1. Ga2Al2AsSb3 (space group P3m1), +1% biaxial strain in the (11-20) plane: HSE06 E_strain 2.131 meV atom⁻¹, mean biaxial stress (tension positive) 1.220 GPa
2. L10 CuAu (space group P4/mmm), under uniaxial strain of +1% in the [100] direction: PBEsol (remark: doubtful) E_strain 0.760 meV atom⁻¹
3. NbAlO4 (space group Pnc2), under uniaxial strain of +1.6% in the [100] direction: r2SCAN E_strain 2.629 meV atom⁻¹, uniaxial stress σ (positive in tension) 5.227 GPa
4. Zn5SSe4 (space group R3m), -2.4% biaxial strain in the (11-20) plane: PBEsol E_strain 9.905 meV atom⁻¹, mean biaxial stress (tension positive) -3.072 GPa
5. AgLaOSe (space group P4/nmm), under uniaxial strain of +2% in the [001] direction: PBEsol+D3 E_strain 1.719 meV atom⁻¹, uniaxial stress σ (positive in tension) 1.498 GPa
6. WO3 (space group P-421m), biaxially strained by -2.25% in the (100) plane: r2SCAN (remark: doubtful: the cells may differ in a second way, such as a distortion that only some of them made, so their differences needn't come from the stated change) E_strain 0.890 meV atom⁻¹
7. rhombohedral LaGaO3 (space group R-3c), -2% uniaxial strain along [0001]: r2SCAN E_strain 4.356 meV atom⁻¹, uniaxial stress σ (positive in tension) -5.814 GPa
8. cubic ReO3 (space group Pm-3m), +1.5% uniaxial strain along [111], other dimensions held: MACE-MPA-0 (machine-learned potential) E_strain 2.848 meV atom⁻¹, uniaxial stress σ (positive in tension) 4.431 GPa
9. AlIn2N3 (space group I-4m2), biaxially strained by +1.5% in the (001) plane: r²SCAN-L E_strain 3.393 meV atom⁻¹, mean biaxial stress (tension positive) 2.566 GPa
10. Al2Ga2BAs5 (space group R3m), biaxially strained by +1.5% in the (10-10) plane: PBEsol E_strain 4.594 meV atom⁻¹, mean biaxial stress (tension positive) 2.300 GPa
11. In3GaSe2S2 (space group R3m), +3% uniaxial strain along [11-20], other dimensions held: rVV10 E_strain 5.219 meV atom⁻¹, uniaxial stress σ (positive in tension) 1.954 GPa
12. GaRbH4 (space group F-43m), biaxially strained by +0.5% in the (111) plane: PBEsol E_strain 0.049 meV atom⁻¹, mean biaxial stress (tension positive) 0.091 GPa
13. Ruddlesden-Popper Ba2ZrO4 (space group I4/mmm), -1.5% biaxial strain in the (001) plane: rigid-ion Morse (force field) E_strain 7.532 meV atom⁻¹, mean biaxial stress (tension positive) -4.912 GPa
14. cubic perovskite SrSiO3, [110] axis strained by +3%, remaining dimensions unchanged: r²SCAN+rVV10 E_strain 12.67 meV atom⁻¹, uniaxial stress σ (positive in tension) 13.69 GPa
15. scheelite-type VLuO4 (space group I41/a), biaxially strained by +1.2% in the (110) plane: PBEsol E_strain 2.278 meV atom⁻¹, mean biaxial stress (tension positive) 2.727 GPa
16. SC16 GaAs (space group Pa-3), under uniaxial strain of +2% in the [001] direction: HSE06 E_strain 3.036 meV atom⁻¹, uniaxial stress σ (positive in tension) 2.319 GPa
17. CuAu-ordered Ga0.5Al0.5N, applied [100]–[001] shear of +2.25%: r²SCAN-L E_strain 2.887 meV atom⁻¹, shear stress σs 3.750 GPa
18. CaHOF (space group R3m), biaxially strained by +1.6% in the (0001) plane: r²SCAN+D4 E_strain 2.782 meV atom⁻¹, mean biaxial stress (tension positive) 2.022 GPa
19. InGaZnO4 (space group R3m), +3% shear strain between [0001] and [11-20]: r2SCAN E_strain 2.119 meV atom⁻¹, shear stress σs 1.972 GPa
20. cadmoselite (CdSe), biaxially strained by -1% in the (10-10) plane: BEEF-vdW E_strain 1.380 meV atom⁻¹, mean biaxial stress (tension positive) -0.598 GPa
21. antiperovskite InTi3N, biaxially strained by +2% in the (001) plane: vdW-DF3-opt1 E_strain 4.235 meV atom⁻¹, mean biaxial stress (tension positive) 2.899 GPa
22. InCuPdHf (space group F-43m), biaxially strained by +4.5% in the (110) plane, cell otherwise fixed: SevenNet-l3i5 (machine-learned potential) E_strain 54.40 meV atom⁻¹, mean biaxial stress (tension positive) 10.11 GPa
23. SnAl2MgO6 (space group R3), biaxially strained by +1.5% in the (0001) plane, cell otherwise fixed: MACE-MPA-0 (machine-learned potential) E_strain 6.468 meV atom⁻¹, mean biaxial stress (tension positive) 6.659 GPa
24. Al3B2P3As2 (space group R3m), -1.5% biaxial strain in the (0001) plane: MACE-MPA-0 (machine-learned potential) E_strain 5.065 meV atom⁻¹, mean biaxial stress (tension positive) -2.991 GPa
25. ordered Sc0.75Al0.25N (space group Cmmm), biaxially strained by -1.5% in the (001) plane, cell otherwise fixed: PBEsol E_strain 8.510 meV atom⁻¹, mean biaxial stress (tension positive) -8.828 GPa
26. B2NP (space group I-42d), under uniaxial strain of +2% in the [100] direction: PET-OMAD-S (machine-learned potential) E_strain 4.356 meV atom⁻¹, uniaxial stress σ (positive in tension) 8.389 GPa
27. Bi2S2Se (space group R-3m), under uniaxial strain of -0.8% in the [1-100] direction: rVV10 E_strain 0.344 meV atom⁻¹, uniaxial stress σ (positive in tension) -0.496 GPa
28. CdTe, biaxially strained by +2% in the (111) plane, cell otherwise fixed: Stillinger-Weber (force field) E_strain 8.292 meV atom⁻¹, mean biaxial stress (tension positive) 1.886 GPa
29. 2H-SnS2, applied [0001]–[11-20] shear of +2.25%: r²SCAN+D3(BJ) E_strain 0.339 meV atom⁻¹, shear stress σs 0.210 GPa
30. M-YTaO4 (space group C2/c), +1% uniaxial strain along [100]: r²SCAN+SOC E_strain 0.712 meV atom⁻¹, uniaxial stress σ (positive in tension) 1.835 GPa
31. ordered MgS0.5Se0.5 (space group P-4m2), under uniaxial strain of +2.4% in the [001] direction: PBEsol E_strain 1.149 meV atom⁻¹, uniaxial stress σ (positive in tension) 0.668 GPa
32. ordered Sn0.125Si0.875 (space group Cm), biaxially strained by +1.6% in the (001) plane, cell otherwise fixed: PET-OMat-S (machine-learned potential) E_strain 6.379 meV atom⁻¹, mean biaxial stress (tension positive) 2.822 GPa